With HSE06 on r²SCAN geometries, we obtain for an In atom (bonded to 6 O; 3.71 Å from the defect) at interstitial H (charge -1; as H on metal; nearest metals Ga at 1.6 Å, Ga at 2.9 Å, In at 3.0 Å, Zn at 3.5 Å and Ga at 3.5 Å) in amorphous In-Ga-Zn oxide (In:Ga:Zn = 3:2:1) (remark: such values missed their lab check, which had only other elements; a learned potential made the glass; usually not the lowest form at this charge) a quadrupole coupling C_Q of ¹¹⁵In of 199 MHz.
With HSE, we obtain for a Ga vacancy near the interface of Al2O3 on Ga-terminated GaAs(001) (3.2 Å into the GaAs from interface 1, the upper cation-terminated (001) face of GaAs against Al2O3, at a site bonded to 4 As, Fermi level at the VBM of GaAs, against α-Ga) (remark: one site in one model; includes a wider rearrangement of the stack; not converged with the cell's size; a hybrid's energy for a metal is a doubtful reference; not checked against measurements) a formation energy (charge 0) of 2.53 eV.
Calculations on an ordered monolayer of the alcohol C18H38O (R-OH → RO* + ½ H2, R = octadecyl) on bare (0001)-oriented cobalt surface (5.44 × 10¹⁴ molecules/cm², 2 per cell) with rev-vdW-DF2 (remark: not checked against measurements) yield a reaction energy per molecule (from the uncoated surface and the gas, negative if favourable) of -2.10 eV, a reaction energy per area (from the uncoated surface and the gas, negative if favourable) of -11.4 eV/nm² and a work function of the uncoated surface of 5.23 eV.
With LAK on r²SCAN geometries, we obtain for an In atom (neighbours O at 2.06, 2.11, 2.15, 2.37 and 2.57 Å; H at 1.85 Å; nearest metal Ga at 3.28 Å; 1.85 Å from the defect) at interstitial H (charge -1; as H on metal; nearest metals In at 1.9 Å, In at 1.9 Å, Ga at 2.6 Å, In at 3.2 Å and Ga at 3.3 Å) in a-InGaO (In:Ga = 2:1) (remark: such values missed their lab check, which had only other elements; a learned potential made the glass; usually not the lowest form at this charge; includes a lasting rearrangement of the glass) a quadrupole coupling C_Q of ¹¹⁵In of 280 MHz and a field-gradient asymmetry η of 0.71.
Calculations on B transport along the Σ5 (001) twist grain boundary in fcc Ir with GGA-PBEsol (remark: the same calculation in r2SCAN missed its lab check) yield an activation energy including any defect formation (along [-130]) of 1.85 eV.
With HSE06 on r²SCAN geometries, we obtain for an O atom (bonded to 3 Ga; 3.08 Å from the defect) at interstitial H (charge +1; as a hydroxyl; nearest metals Ga at 2.5 Å, Ga at 2.5 Å, Ga at 2.8 Å, Zn at 3.1 Å and Zn at 3.3 Å) in amorphous Ga-Zn oxide (Ga:Zn = 5:1) (remark: such values missed their lab check; a learned potential made the glass) a quadrupole coupling C_Q of ¹⁷O of 5.28 MHz.
Calculations on the gas-phase reaction HfCl₄ + CH₃SH → Hf(CH₃S)Cl₃ + HCl with ωB97X-D3(BJ) yield an activation entropy at 298 K and 1 bar (from separated reactants, singlet path) of -150.2 J/(mol K) and a zero-point contribution to the activation enthalpy (from separated reactants, singlet path) of -3.6 kJ/mol.
Calculations on the wet-etch step in which HF in water breaks the Si-O bond of the SiO₂ cluster model Si(OH)₃-OSi(OH)₃ (2 additional explicit water molecules, 1 M etchant, associative mechanism) with ωB97M-V/C-PCM//B3LYP-D4 (remark: this method missed its lab check; the change with temperature is unreliable) yield a log10 of the Eyring rate per bond in s⁻¹ (80 °C, 1 mol/L of etchant) of 1.5.
Calculations on BP (F-43m) with Ge on 1.56% of the B sites (6.7×10²⁰ cm⁻³) (periodic array of neutral dopants, at the undoped r2SCAN lattice, no spin-orbit coupling) with r²SCAN (remark: the same calculation in HSE06 missed its lab check) yield a computed change in the band gap on doping (between the host-like band edges) of -0.052 eV.
Calculations on an O atom (neighbours In at 2.11 Å (which has 5 O), In at 2.14 Å (5 O), In at 2.20 Å (5 O); 3.22 Å from the defect) at an O vacancy (charge +2; the missing O was bonded to 3 In; nearest metals In at 2.3 Å, In at 2.5 Å, In at 3.0 Å, In at 3.6 Å and In at 3.7 Å) in a-InZnO (In:Zn = 5:1) (broadening of 1 eV, energy axis shifted so the ZnO peak matches experiment) with r²SCAN with half a core hole (remark: not checked against measurements; a learned potential made the glass; includes a lasting rearrangement of the glass) yield a peak cross-section of the O K-edge absorption (1st of 5 peaks) of 0.79 Mb, a peak cross-section of the O K-edge absorption (2nd of 5 peaks) of 0.90 Mb, a peak cross-section of the O K-edge absorption (3rd of 5 peaks) of 0.85 Mb, a peak cross-section of the O K-edge absorption (4th of 5 peaks) of 0.88 Mb and a peak cross-section of the O K-edge absorption (5th of 5 peaks) of 0.83 Mb.
With r²SCAN on HSE06 geometries, we obtain for silver incorporated on the hafnium sublattice in m-hafnia (q = +2, S = 1/2, approximately C1 symmetry) a net spin on all the Ag atoms of 0.00 electrons, a net spin on all the Hf atoms of -0.03 electrons and a net spin on all the O atoms of 1.03 electrons.
Calculations on the reaction B-O + CH3OH → B-OCH3 + H-O of one molecule with one B-O bond in BPSG dielectric containing three boron and two phosphorus atoms per 14 silicon atoms (represented by Si₂₈B₆P₄O₇₅) (at one 1.38 Å bond of the attacked BO3 unit, selected for low transition-state energy, the leaving O bridging 1 B and 1 Si at an angle of 127°) with r²SCAN+rVV10 (remark: not checked against measurements; the glass is a bond-switching model) yield an energy of the molecule beside the bond before it reacts (relative to the free gas and the empty glass) of -0.68 eV.